Simulation summary

## first transition state encountered when HF and H3O⁺ jointly cleave the Ga-N bond of Ga(NH2)2(NH3)-NHGa(NH2)2(NH3) (a cluster representing GaN) in aqueous solution, 3 further explicit waters, etchant at 1 mol/L, its parts already together, a path on which the metal first binds the new group; at this point: Ga-F forms
ωB97M-V/SMD//B3LYP-D4 results
Ga-N Wiberg bond order (bond to the leaving group): 0.56
intrinsic atomic orbital charge on the central Ga: 1.25 e
intrinsic atomic orbital charge on the leaving N: -0.92 e
Ga-F Wiberg bond order (forming bond): 0.10